| Formula | System | Method | Remark | Result |
|---|---|---|---|---|
| a-SiO2 (4.1 OH/nm²) | In atom (bonded to 3 O of the surface) of the adsorbed product of the step O-H* + (O)2InMe* → (O)3In* + CH4 (earlier: InMe3 binds at O-H and loses Me as CH4, then the grafted group loses Me as CH4 to another O-H), at a coverage of 0.69/nm² | r2SCAN+rVV10 | one small patch, and a learned potential made the glass; the surface is metastable, as it has a lower form; the product may have lower forms | shortest bond length In-O (to the surface) 1.99 Å; longest bond length In-O (to the surface) 2.01 Å; height above the adsorbate-free surface's top heavy atom -0.8 Å |
| GaN | Sn–vacancy defect pair (Sn_Ga–V_Ga), overall spin moment 2 μB when the defect charge is 0, 1 μB when it is -1 | DD-r2SCAN | such values missed their lab check | vertical emission energy if radiative (electron capture at charge 0) 1.21 eV; vertical photoionization energy (electron release from charge -1) 2.49 eV; vertical emission energy if radiative (hole capture at charge -1) 1.20 eV; vertical photoionization energy (hole release from charge 0) 2.48 eV |
| chlorine incorporated in place of oxygen in an amorphous oxide of In, Ga and Zn in the atomic ratio 1:3:6 | O site, d(O–Ga) = 1.82, 1.83 Å and d(O–Zn) = 1.98 Å in the pristine structure, EF = E_CBM, chemical potentials from ½Cl2 and ½O2 | HSE06 | a learned potential made the glass; not checked against measurements; one site in one model; the ion has left its site, so it's more like an interstitial near a neutral vacancy | formation energy (charge -1) 2.91 eV |
| clean silver (111) surface | ordered monolayer of the thiol C10H5F17S (R-SH → RS* + ½ H2, R = 1H,1H,2H,2H-perfluorodecyl) | BEEF-vdW on rev-vdW-DF2 geometries | this kind of calculation missed its lab check; without the metal adatoms that real thiolates bind | packing density with the lowest energy per molecule (out of 2.32, 2.78 and 3.47) 3.47 molecules/nm² |
| NH2* + O* → NH* + OH* on the Mo/N-terminated β-Mo2N(001) surface | - | rev-vdW-DF2 | this method missed its lab check | activation barrier from the separately adsorbed reactants 1.06 eV |
| B1-phase GaN with Mg occupying 8.33% and Si occupying 8.33% of cation sites | zero pressure, one Ga40Mg4Si4N48 SQS | HSE06 on r2SCAN+rVV10 geometries | not checked against measurements | highest filled level relative to the wurtzite phase's (aligned at the anions) -0.01 eV; lowest empty level relative to the wurtzite phase's (aligned at the anions) -0.77 eV |
| elementary step Mo(CO)(NO)* + * → Mo(CO)* + NO* on Mo(110) | - | rev-vdW-DF2 | the saddle has no imaginary mode on a rigid slab; an earlier saddle may be higher | Mo-O distance in the transition state (breaking bond) 3.45 Å; net Bader charge on the adsorbate in the transition state -2.25 e; zero-point correction to the forward barrier -0.01 eV |
| 4H-SiC/SiO2 heterostructure formed on the polar faces (model no. 3) | O atom (bonded to 2 Si at 1.60 to 1.67 Å with an angle of 148°; 3.4 Å from the defect's centre; 1.6 Å into the amorphous SiO2 from the interface at the C face (000-1) of 4H-SiC) at interstitial C (charge -1; spin moment 1 μB; 0.4 Å into the amorphous SiO2 from the interface at the C face (000-1) of 4H-SiC) in a stack | PBEsol ΔSCF on HSE06 geometries | atoms' shifts narrowly missed their lab check; one small model of the interface; a lower structure may be missing | initial-state part of the O 1s shift (relative to the mean line inside the amorphous SiO2 without the defect) -1.08 eV; final-state (screening) part of the O 1s shift (relative to the mean line inside the amorphous SiO2 without the defect) -0.73 eV |